InGaZnO4 (amorphous, low density, 4.75 g/cm³), O atom (bonded to 2 In and 1 Ga; 2.89 Å from the defect) at an O vacancy (charge +2; the missing O was bonded to 2 In and 1 Zn; nearest metals In at 2.5 Å, Zn at 2.6 Å, In at 2.7 Å, Ga at 3.3 Å and Ga at 3.6 Å) by HSE06 on r2SCAN geometries (remark: such values missed their lab check; a learned potential made the glass; the structure isn't a minimum in HSE06; includes a lasting rearrangement of the glass) => C_Q (e²qQ/h) of ¹⁷O 7.22 MHz